Within hybrid DFT (HSE06), the (10-11) facet of RaAs₂O₆ (P-31m) (d_slab = 7.0 Å) is found to have a ⟨dNN⟩ of 1.864 Å, a film thickness measured between the outermost atomic centers of 5.277 Å and a shortest interatomic distance of 1.680 Å.
The (010) facet of CaMnF₆ (C2/m) (d_slab = 14.3 Å) was studied in hybrid DFT (HSE06), where its ⟨dNN⟩ equals 1.849 Å, its film thickness measured between the outermost atomic centers equals 14.05 Å and its shortest interatomic distance equals 1.728 Å.
The (100) facet of SrRh₂Sn₂ (P4/nmm) (d_slab = 9.0 Å) was studied in DFT (r2SCAN), where its ⟨dNN⟩ equals 2.722 Å, its film thickness measured between the outermost atomic centers equals 7.146 Å and its shortest interatomic distance equals 2.551 Å.
A sheet of BiSF (Pnma) (3 layers) was studied in rVV10, where its ⟨dNN⟩ equals 2.523 Å, its distance between the outermost atomic planes equals 11.91 Å and its mean interlayer spacing ⟨d⟩ equals 4.387 Å.
The (311) facet of alpha-dilithium oxide (d_slab = 13.8 Å) was studied in hybrid DFT (HSE06), where its ⟨dNN⟩ equals 1.881 Å, its film thickness measured between the outermost atomic centers equals 12.79 Å and its shortest interatomic distance equals 1.700 Å.
A sheet of 1T-chromium ditelluride (P-3m1) (2 monolayers) was studied in rev-vdW-DF2, where its ⟨dNN⟩ equals 2.685 Å, its distance between the outermost atomic planes equals 9.294 Å and its mean interlayer spacing ⟨d⟩ equals 6.111 Å.
Within DFT (r2SCAN), the (110) surface of Ru4AuAl5 (P4/mmm) (6.4 Å film) is found to have a ⟨dNN⟩ of 2.544 Å, a film thickness measured between the outermost atomic centers of 4.598 Å and a shortest interatomic distance of 2.499 Å.
Within DFT (r2SCAN), the (100) facet of LaAgO (P4/nmm) (d_slab = 8.0 Å) is found to have a ⟨dNN⟩ of 2.459 Å, a film thickness measured between the outermost atomic centers of 6.151 Å and a shortest interatomic distance of 2.266 Å.
The (001) facet of NbRhPt₃ (Cmcm) (d_slab = 5.8 Å) was studied in DFT (r2SCAN), where its ⟨dNN⟩ equals 2.680 Å, its film thickness measured between the outermost atomic centers equals 3.859 Å and its shortest interatomic distance equals 2.647 Å.
The (110) facet of FePt₄ (I4/m) (d_slab = 13.0 Å) was studied in DFT (r2SCAN), where its ⟨dNN⟩ equals 2.655 Å, its film thickness measured between the outermost atomic centers equals 11.76 Å and its shortest interatomic distance equals 2.576 Å.
The (110) facet of Y₄CoPd (C2/c) (d_slab = 12.7 Å) was studied in DFT (r2SCAN), where its ⟨dNN⟩ equals 2.757 Å, its film thickness measured between the outermost atomic centers equals 10.86 Å and its shortest interatomic distance equals 2.592 Å.
The (11-20) facet of ZrCuSn (P6₃mc) (d_slab = 4.4 Å) was studied in DFT (r2SCAN), where its ⟨dNN⟩ equals 2.738 Å, its film thickness measured between the outermost atomic centers equals 2.901 Å and its shortest interatomic distance equals 2.726 Å.